At the DFT-PBEsol level, ordered AgAlS0.5Te0.5Se (C2, No. 5) (biaxial ε∥ = +1%, (001) plane) (remark: doubtful) shows a mean electronic dielectric constant ε∞ of 7.587 and an orientationally averaged refractive index in the long-wavelength limit of 2.755. At the r2SCAN+D3(BJ)-ATM level, the zinc nitride ZnN6 (C2, No. 5) (biaxial ε∥ = -0.8%, (001) plane) shows a mean electronic dielectric constant ε∞ of 2.951 and an orientationally averaged refractive index in the long-wavelength limit of 1.718. At the r2SCAN+D3(BJ) level, CaZn2Al2Se6 (P1) shows a mean electronic dielectric constant ε∞ of 5.270 and an orientationally averaged refractive index in the long-wavelength limit of 2.296. At the DFT-PBEsol level, ordered Na0.5Li0.5O (P-6m2, No. 187) shows a mean electronic dielectric constant ε∞ of 2.787 and an orientationally averaged refractive index in the long-wavelength limit of 1.669. At the DFT-PBEsol level, ordered Ga0.5Al0.5BP2 (Amm2, No. 38) (remark: doubtful) shows a mean electronic dielectric constant ε∞ of 10.69 and an orientationally averaged refractive index in the long-wavelength limit of 3.269. At the DFT (r2SCAN) level, ordered Sr0.5Ca0.5Sc2O4 (F-43m, No. 216) shows a mean electronic dielectric constant ε∞ of 3.804, an orientationally averaged refractive index in the long-wavelength limit of 1.950 and a birefringence Δn (ne − no) of 0.000. According to DFT (r2SCAN), Sr2CaB2O6 (C2/m, No. 12) has a mean electronic dielectric constant ε∞ of 3.036 and an orientationally averaged refractive index in the long-wavelength limit of 1.742. At the DFT (r2SCAN) level, Zn2AlGa3O8 (R-3m) shows a mean electronic dielectric constant ε∞ of 3.682, an orientationally averaged refractive index in the long-wavelength limit of 1.919 and a birefringence Δn (ne − no) of -0.021. At the DFT-PBEsol level, the barium strontium gold antimonide BaSrAuSb (F-43m, No. 216) (remark: doubtful) shows a mean electronic dielectric constant ε∞ of 23.12 and an orientationally averaged refractive index in the long-wavelength limit of 4.808. According to DFT (r2SCAN), the barium zirconium fluoride BaZrF6 (Cmme, No. 67) has a mean electronic dielectric constant ε∞ of 2.449 and an orientationally averaged refractive index in the long-wavelength limit of 1.565. According to DFT-PBEsol, Sr3CaMg2Se6 (C2) has a mean electronic dielectric constant ε∞ of 6.000 and an orientationally averaged refractive index in the long-wavelength limit of 2.449. According to r2SCAN+D4, Mg2Se3O (P21, No. 4) (fixed Mg2S3O cell) has a mean electronic dielectric constant ε∞ of 7.753 and an orientationally averaged refractive index in the long-wavelength limit of 2.784.